- Co2NiIr2 [P-1, no. 2]: r2SCAN meta-GGA nearest neighbours (Ni–Ni) 2.45 Å, nearest neighbours (Co–Ni) 2.49 Å, nearest neighbours (Co–Ir) 2.53 Å